DFT results

r2SCAN meta-GGA gives monoclinic Cu2MnS2Se2Sn (#5) (at 300 K) a lattice thermal conductivity (a) of 4.7 W/(m K), a lattice thermal conductivity (b) of 4.7 W/(m K) and a lattice thermal conductivity (c) of 5.0 W/(m K).
r2SCAN meta-GGA gives monoclinic Al4CaO7 (#15) (at 300 K) a lattice thermal conductivity of 6.7 W/(m K), an isotopically pure lattice thermal conductivity of 6.7 W/(m K), a lattice thermal conductivity in 100 nm grains of 4.5 W/(m K), a lattice thermal diffusivity of 3.0 mm²/s, an isochoric heat capacity of 2.24 MJ/(m³ K) and a heat capacity weighted anharmonic linewidth percent of frequency of 2.0.
r2SCAN meta-GGA predicts that CaSeO3 (P21/c) (at 300 K) has a lattice thermal conductivity (a) of 2.2 W/(m K), a lattice thermal conductivity (b) of 3.4 W/(m K) and a lattice thermal conductivity (c) of 3.1 W/(m K).
r2SCAN meta-GGA predicts that chondrodite F2Mg5O8Si2 (at 600 K) has a lattice thermal conductivity of 4.7 W/(m K), an isotopically pure lattice thermal conductivity of 4.8 W/(m K), a lattice thermal conductivity in 100 nm grains of 4.0 W/(m K), a lattice thermal diffusivity of 1.3 mm²/s, an isochoric heat capacity of 3.54 MJ/(m³ K) and a heat capacity weighted anharmonic linewidth percent of frequency of 3.0.
r²SCAN+rVV10 gives monoclinic K2Pd2Se4U (#12) (at 300 K) (remark: metallic, and in good metals electrons carry most of the heat; the lattice part leaves out scattering by electrons, so may be too high) a lattice thermal conductivity of 1.2 W/(m K), an isotopically pure lattice thermal conductivity of 1.3 W/(m K), a lattice thermal conductivity in 100 nm grains of 0.92 W/(m K), a lattice thermal diffusivity of 0.77 mm²/s, an isochoric heat capacity of 1.62 MJ/(m³ K) and a heat capacity weighted anharmonic linewidth percent of frequency of 3.5.
r²SCAN+rVV10 gives tetragonal Cl3NbO (#113) (at 300 K) a lattice thermal conductivity of 1.9 W/(m K), an isotopically pure lattice thermal conductivity of 1.9 W/(m K), a lattice thermal conductivity in 100 nm grains of 1.7 W/(m K), a lattice thermal diffusivity of 1.2 mm²/s, an isochoric heat capacity of 1.58 MJ/(m³ K) and a heat capacity weighted anharmonic linewidth percent of frequency of 3.7.
r2SCAN meta-GGA predicts that Ag2ZnF8 (P21/c) (at 300 K) has a lattice thermal conductivity of 1.8 W/(m K), an isotopically pure lattice thermal conductivity of 1.8 W/(m K), a lattice thermal conductivity in 100 nm grains of 1.5 W/(m K), a lattice thermal diffusivity of 0.68 mm²/s, an isochoric heat capacity of 2.62 MJ/(m³ K) and a heat capacity weighted anharmonic linewidth percent of frequency of 4.1.
r²SCAN+rVV10 predicts that orthorhombic KNaTe (#62) (at 300 K) has a lattice thermal conductivity (a) of 1.2 W/(m K), a lattice thermal conductivity (b) of 1.5 W/(m K) and a lattice thermal conductivity (c) of 1.3 W/(m K).